When a Zn atom (bonded to 3 O and 1 H; to 4 O without the defect; 1.73 Å from the defect) at an O vacancy holding one H (charge -1; as H on metal; the missing O was bonded to 1 Ga and 3 Zn; nearest metals Ga at 1.8 Å, Zn at 1.9 Å, Zn at 2.5 Å, Zn at 2.9 Å and Zn at 3.3 Å) in amorphous In-Ga-Zn oxide (In:Ga:Zn = 2:1:3) is calculated with HSE06 on r2SCAN geometries (remark: such values missed their lab check; a learned potential made the glass; it may ionize in a larger cell; metals trap two of the electrons, and in HSE06 such forms are almost never as stable as charge +1; the sign means little, as η is near 1), the zinc-67 quadrupolar coupling C_Q is -15.5 MHz.
We ran HSE06 on r2SCAN geometries on a Zn atom (bonded to 5 O at 2.04 to 2.25 Å) in amorphous In-Zn oxide (In:Zn = 1:2) (defect-free, quenched sample 7) (remark: such values missed their lab check; a learned potential made the glass) and found that its zinc-67 quadrupolar coupling C_Q is 13.3 MHz.
We ran LAK on r2SCAN geometries on a Zn atom (neighbours O at 1.85, 1.90, 2.03 and 2.31 Å; nearest metal Zn at 2.82 Å; 2.3 Å from the defect) at an O vacancy (charge +2; the missing O was bonded to 1 Ga and 2 Zn; nearest metals Zn at 2.3 Å, Zn at 2.6 Å, Ga at 2.9 Å, Zn at 3.1 Å and Zn at 3.1 Å) in Ga-Zn-O in the amorphous phase (Ga:Zn at. ratio 1:2) (remark: such values missed their lab check; a learned potential made the glass; the sign means little, as η is near 1) and found that its zinc-67 quadrupolar coupling C_Q is 39.4 MHz and its electric field gradient asymmetry parameter is 0.96.
We ran r2SCAN on a Zn atom (with a share of the trapped electrons; neighbours O at 1.89, 2.04 and 2.14 Å; nearest metal Zn at 2.39 Å; 3.36 Å from the defect) at interstitial H (charge -1; as a hydroxyl; nearest metals Zn at 2.2 Å, Zn at 2.4 Å, Ga at 2.4 Å, Zn at 2.7 Å and Zn at 2.8 Å) in amorphous In-Ga-Zn-O (In:Ga:Zn = 1:3:6) (remark: such values missed their lab check; a learned potential made the glass; metals trap two of the electrons, and in HSE06 such forms are almost never as stable as charge +1; includes a lasting rearrangement of the glass; the sign means little, as η is near 1) and found that its zinc-67 quadrupolar coupling C_Q is -22.8 MHz and its electric field gradient asymmetry parameter is 0.93.
When a Zn atom (bonded to 4 O; 3.24 Å from the defect) at an O vacancy holding one H (charge -1; as H on metal; the missing O was bonded to 1 In, 1 Ga and 1 Zn; nearest metals Ga at 1.6 Å, Zn at 1.7 Å, In at 2.5 Å, Zn at 3.2 Å and Ga at 3.2 Å) in amorphous In-Ga-Zn-O (In:Ga:Zn = 1:2:1) is calculated with r2SCAN (remark: such values missed their lab check; a learned potential made the glass; metals trap two of the electrons, and in HSE06 such forms are almost never as stable as charge +1), the zinc-67 quadrupolar coupling C_Q is 26.6 MHz and the electric field gradient asymmetry parameter is 0.06.
We ran r2SCAN on a Zn atom (bonded to 4 O; 2.48 Å from the defect) at interstitial H (charge +1; as a hydroxyl; nearest metals Zn at 2.4 Å, Zn at 2.4 Å, Zn at 2.5 Å, Zn at 2.5 Å and Zn at 2.7 Å) in Ga-Zn-O in the amorphous phase (Ga:Zn at. ratio 1:5) (remark: such values missed their lab check; a learned potential made the glass) and found that its zinc-67 quadrupolar coupling C_Q is 19.7 MHz and its electric field gradient asymmetry parameter is 0.87.
When a Zn atom (bonded to 4 O; 2.72 Å from the defect) at interstitial H (charge -1; as H on metal; nearest metals Ga at 1.7 Å, Ga at 1.8 Å, Ga at 2.6 Å, Zn at 2.7 Å and In at 3.1 Å) in amorphous In-Ga-Zn-O (In:Ga:Zn = 1:4:1) is calculated with r2SCAN (remark: such values missed their lab check; a learned potential made the glass; usually not the lowest form at this charge; the sign means little, as η is near 1), the zinc-67 quadrupolar coupling C_Q is 25.0 MHz and the electric field gradient asymmetry parameter is 0.94.
When a Zn atom (bonded to 4 O; 3.86 Å from the defect) at an O vacancy (charge +2; the missing O was bonded to 1 Ga and 3 Zn; nearest metals Zn at 2.1 Å, Zn at 2.3 Å, Ga at 2.9 Å, Zn at 2.9 Å and Zn at 3.4 Å) in amorphous In-Ga-Zn-O (In:Ga:Zn = 1:1:2) is calculated with HSE06 on r2SCAN geometries (remark: such values missed their lab check; a learned potential made the glass), the zinc-67 quadrupolar coupling C_Q is 34.3 MHz.